Calculated properties

r²SCAN+U predicts that Mg2MnWO6 (R3) has a Mn spin moment magnitude (with SOC) of 4.09 μB.
r²SCAN+rVV10 gives LiTl2GdCl6 (P-1) a Gd spin moment magnitude (with SOC) of 6.91 μB and a total spin moment (SOC included) of 6.97 μB per formula unit.
r²SCAN+U+rVV10 gives CsPb2MnCl8 (P-1) a Mn spin moment magnitude (with SOC) of 3.76 μB.
r²SCAN+rVV10 gives PaHI2 (R3m) a Pa spin moment magnitude (with SOC) of 1.11 μB and a total spin moment (SOC included) of 1.94 μB per formula unit.
DFT (r2SCAN) gives V2Co2Au (P4/mbm) a V spin moment magnitude (with SOC) of 0.15 μB and a Co spin moment magnitude (with SOC) of 0.92 μB.
r²SCAN+rVV10 gives Tl3U3VSe8 (R-3m) a U spin moment magnitude (with SOC) of 2.14 μB, a V spin moment magnitude (with SOC) of 2.42 μB and a total spin moment (SOC included) of 9.66 μB per formula unit.
r²SCAN+U gives MnSn2TaO8 (Cmmm) a Mn spin moment magnitude (with SOC) of 3.38 μB.
DFT (r2SCAN) predicts that Cr2PdAu8 (Immm) has a Cr spin moment magnitude (with SOC) of 3.64 μB.